Simulation summary

PET-MAD-S 1.6 (machine-learned potential) predicts that Ti-site Hf (site 1 of 2) in Ti3TaSi8 [Cm] (site fraction 1/6) has a substitution energy of 0.13 eV. r²SCAN predicts that Hf-site Sb (site 1 of 2) in Hf2MoSiC4 [P3m1] (site fraction 1/8) (remark: doubtful: it includes the strain energy of another functional's geometry) has a substitution energy of 4.12 eV. GGA-PBEsol predicts that Sr-site La in trigonal strontium digermanide (site fraction 1/9) (remark: doubtful: it includes the strain energy of another functional's geometry) has a substitution energy of -0.27 eV. SevenNet-l3i5 (machine-learned potential) predicts that C-site P (site 6 of 6) in GeSi5C6 [P3m1] (site fraction 1/24) has a substitution energy of 0.98 eV. r²SCAN gives Mn-site Al in cubic perovskite potassium manganese trifluoride [Pm-3m] (site fraction 1/8) (remark: doubtful: it includes the strain energy of another functional's geometry) a substitution energy of 0.09 eV. GGA-PBE predicts that Mo substituting for Sb in Na3SbSeS3 [R3m] (1 in 4) has a substitution energy of -0.55 eV. r²SCAN predicts that Bi substituting for Ti in TiSnS4 [P2/m] (1 in 4) (remark: doubtful: it includes the strain energy of another functional's geometry) has a substitution energy of 4.06 eV. GGA-PBE gives Ga-site Si in InGaAsSb [Pmm2] (site fraction 1/8) a substitution energy of 1.03 eV.